DFT results

Formula & Space group & System & Functional & Result & observed \\
\hline
Li₂CaGe & Pnma, No. 62 & - & HSE & theoretical density 2.48 g/cc & - \\
VRe4B3 & I4/mcm & - & r²SCAN & theoretical density 15.83 g/cc; energy relative to the most stable decomposition products 133 meV per atom; cohesive energy Ec 6.98 eV atom⁻¹; electronic density of states at the Fermi level N(EF) 0.54 per eV per atom & - \\
NdThOs₃Si₃ & P4/nmm, No. 129 & NM calculation & r²SCAN & theoretical density 11.49 g/cc; electronic density of states at the Fermi level N(EF) 0.531 per eV per atom & - \\
NiCrAc₂O₆ & I4/mmm, No. 139 & - & r2SCAN+U & theoretical density 9.00 g/cc; energy relative to the most stable decomposition products -15 meV per atom & - \\
ReNiB & Pnma, No. 62 & - & r²SCAN & theoretical density 14.23 g/cc; energy relative to the most stable decomposition products 36 meV per atom; cohesive energy Ec 6.38 eV atom⁻¹; electronic density of states at the Fermi level N(EF) 0.46 per eV per atom & - \\
Li2TaF7 & R3m & - & r²SCAN & theoretical density 3.39 g/cc; energy relative to the most stable decomposition products 77 meV per atom & - \\
ZnBe₂MoN₄ & I4̄, No. 82 & - & r2SCAN+rVV10 & theoretical density 5.02 g/cc; cohesive energy Ec 5.07 eV atom⁻¹ & - \\
CNSI & P21 & - & r2SCAN+D4 & theoretical density 2.95 g/cc; energy relative to the most stable decomposition products 453 meV per atom & - \\
Mn₅Co₂Ga & Pmn2₁, No. 31 & - & r²SCAN & theoretical density 7.37 g/cc; cohesive energy Ec 3.67 eV atom⁻¹; electronic density of states at the Fermi level N(EF) 0.53 per eV per atom & - \\
MgCuP & Pnma, No. 62 & - & r²SCAN & theoretical density 4.48 g/cc; energy relative to the most stable decomposition products -15 meV per atom; cohesive energy Ec 3.51 eV atom⁻¹ & - \\
MnAu₂Zn & Fm3̄m, No. 225 & - & r²SCAN & theoretical density 13.32 g/cc; energy relative to the most stable decomposition products 9 meV per atom; cohesive energy Ec 3.17 eV atom⁻¹; electronic density of states at the Fermi level N(EF) 0.34 per eV per atom & - \\
potassium cyanide (KCN) & Imm2, No. 44 & - & r²SCAN & theoretical density 1.59 g/cc; energy relative to the most stable decomposition products 123 meV per atom; cohesive energy Ec 4.79 eV atom⁻¹ & KCN (Fm-3m): density = 1520 kg/m³ (289 K) \\
LaSnF₇ & Pmmn, No. 59 & - & r²SCAN & theoretical density 5.00 g/cc; energy relative to the most stable decomposition products 62 meV per atom; cohesive energy Ec 4.94 eV atom⁻¹ & - \\
Mn₆BeB₂ & I4/mcm, No. 140 & - & r²SCAN & theoretical density 6.83 g/cc; energy relative to the most stable decomposition products 48 meV per atom; cohesive energy Ec 4.15 eV atom⁻¹; electronic density of states at the Fermi level N(EF) 0.61 per eV per atom & - \\
TbRh₂Si₂ & I4/mmm, No. 139 & - & GGA-PBE & theoretical density 8.46 g/cc; energy relative to the most stable decomposition products -89 meV per atom; electronic density of states at the Fermi level N(EF) 0.47 per eV per atom & - \\
LiSnCl3 & R3c & - & r2SCAN+rVV10 & theoretical density 3.17 g/cc; energy relative to the most stable decomposition products 18 meV per atom; cohesive energy Ec 3.37 eV atom⁻¹ & - \\
Y₂C₆Te₃ & P3̄m1, No. 164 & - & r²SCAN & theoretical density 4.42 g/cc; energy relative to the most stable decomposition products 46 meV per atom; cohesive energy Ec 6.25 eV atom⁻¹; electronic density of states at the Fermi level N(EF) 0.02 per eV per atom & - \\
KTlI₂ & P6̄m2, No. 187 & - & r²SCAN & theoretical density 3.75 g/cc; cohesive energy Ec 2.53 eV atom⁻¹ & - \\
Sr₂CaCd & P4mm, No. 99 & - & r²SCAN & theoretical density 3.29 g/cc; cohesive energy Ec 1.85 eV atom⁻¹ & - \\
LuIr₃ & R3̄m, No. 166 & - & GGA-PBE & theoretical density 17.84 g/cc; energy relative to the most stable decomposition products 57 meV per atom; cohesive energy Ec 7.09 eV atom⁻¹; electronic density of states at the Fermi level N(EF) 1.12 per eV per atom & - \\
mercury thioindate (HgIn₂S₄) & P4̄2c, No. 112 & - & r²SCAN & theoretical density 5.09 g/cc; energy relative to the most stable decomposition products 41 meV per atom; cohesive energy Ec 3.04 eV atom⁻¹ & HgIn2S4 (spinel, Fd-3m): density = 5.79 g/cm³ (directly measured density) \\
Mg₅BeN₄ & Pm, No. 6 & - & r²SCAN & theoretical density 2.71 g/cc; cohesive energy Ec 4.03 eV atom⁻¹ & - \\
HgCdO₂ & R3̄m, No. 166 & - & GGA-PBEsol & theoretical density 8.82 g/cc & - \\
LiCaBi & P6̄2m, No. 189 & - & r2SCAN+rVV10 & theoretical density 5.42 g/cc; cohesive energy Ec 3.09 eV atom⁻¹ & - \\